Crystal  System  Functional  Remark  Result
Ge_2Si≡Ge• defect near the interface of SiO$_{2}$ on unstrained Si$_{0.25}$Ge$_{0.75}$(001)  0.5 Å into the Si0.25Ge0.75 from interface 2, total charge 0, reaction: Ge-H + H′2 → Ge-H′ + HH′  r²SCAN+rVV10  one path at one site in one model; the same calculation in HSE06 missed its lab check  forward barrier 2.91 eV; reverse barrier 2.24 eV; reaction energy (final less initial state) 0.67 eV
Au diffusion in bulk fcc Rh  -  r²SCAN  this method missed its lab check  migration barrier of the pair of substitutional Au and a vacancy on Rh sites 1.88 eV
otherwise adsorbate-free InAs(110) surface  reaction PH2* → PH* + H* (decomposition of an adsorbed fragment; the group's H moves to a surface As atom that is three or more bonds from its site) at two bonded surface atoms (In-PH2 and As-H), 1.57 nm² cell  transition-state theory on ωB97M-V//r²SCAN+rVV10  r2SCAN+rVV10 missed its lab check on barriers; the surface rearranged as it relaxed  log10 of the rate constant of crossing the barrier in s⁻¹ (400 °C) -2.5; log10 of the rate constant of crossing the barrier in s⁻¹ (550 °C) 0.0; log10 of the rate constant of crossing the barrier in s⁻¹ (700 °C) 1.8
anatase TiO$_{2}$ co-doped with 1 Bi substituting for Ti and 1 interstitial H per 16 formula units  lowest arrangement found, stress-free  r²SCAN+rVV10  this method missed its lab check; the rutile cell can't hold a distortion that may lower it; these methods wrongly put other TiO2 phases below rutile  energy relative to the rutile phase 18.3 meV per formula unit